According to PBE0-D3(BJ)//ωB97X-D3(BJ), gaseous NFBr2 (name: dibromofluoroamine) has a vertical ionisation energy (VIE) of 10.32 eV. According to ωB97M-V//ωB97X-D3(BJ), gaseous Ti(OH) (name: hydroxotitanium) (remark: not checked against measurements; a ground state's spin is unsure) has a vertical ionisation energy (VIE) of 6.43 eV, an IE_ad of 6.35 eV, a vertical first electron affinity of 0.74 eV and an adiabatic EA of 0.80 eV. At the PBE0-D3(BJ)//ωB97X-D3(BJ) level, gaseous SiH(vinyl) (name: hydrido(vinyl)silicon) (remark: not checked against measurements) shows a vertical ionisation energy (VIE) of 8.50 eV, an IE_ad of 8.06 eV, a vertical first electron affinity of 1.02 eV, an adiabatic EA of 1.14 eV and a vertical detachment energy of the anion of 1.16 eV. At the r2SCAN-D4//ωB97X-D3(BJ) level, gaseous SiHBr3 (name: tribromosilane) (remark: this method's mean absolute error is over its lab check's limit) shows a vertical ionisation energy (VIE) of 10.18 eV.